Simulation summary

clean (110) facet of W, HfCl4 adsorbed on a full inhibitor layer of iodoethane (bound by EtI → C2H4* + I* + ½ H2; 2.7 per nm²), less one molecule per cell,, 1.48 nm² supercell / r2SCAN+rVV10 (remark: the inhibitors move aside, over an unknown barrier; the reference layer relaxed to a lower form) / minimum interatomic distance between Cl of the adsorbed molecule and W of the substrate surface: 2.56 Å / minimum interatomic distance between Hf of the adsorbed molecule and W of the substrate surface: 2.80 Å / z(Hf, precursor) − z(top heavy atom, undisturbed layer): 0.2 Å / net Bader charge of the adsorbed molecule: -0.65 e